When Si-terminated fluorite NiSi2(111) with one adsorbed Ta atom per cell (cut with its top layer 0.78 Å above the next (Ni) layer, 151 Å² surface cell) is calculated with LAK + Boltzmann transport (remark: the same calculation in r2SCAN missed its lab check on pure metals), the 1 − p, with p the Fuchs specularity parameter (0 for specular reflection) is 0.636, the dρ/d(1/t) per surface in the thick-film limit is 19.92 μΩ cm nm, the diffuse surface scattering cross section per defect is 18.9 Å² and the defect contribution to resistivity times film thickness, relative to the clean surface and normalized to 1 defect/nm² is 5.92 μΩ cm nm.
We ran PBEsol + Boltzmann transport on MnP-type NiSi(010) with one Cl adatom per surface cell (slab cell with in-plane area A = 114 Å^2) (remark: the same calculation in r2SCAN missed its lab check on pure metals) and found that its 1 − p, with p the Fuchs specularity parameter (0 for specular reflection) is 0.572, its Δρ·d per surface, thick-film limit, averaged over current directions is 12.43 μΩ cm nm, its thickness-normalised excess resistivity Δρ·d for one surface of a thick film, current in the [100] direction is 9.49 μΩ cm nm, its thickness-normalised excess resistivity Δρ·d for one surface of a thick film, current in the [001] direction is 15.36 μΩ cm nm, its diffuse surface scattering cross section per defect is 20.3 Å² and its defect contribution to resistivity times film thickness, relative to the clean surface and normalized to 1 defect/nm² is 4.41 μΩ cm nm.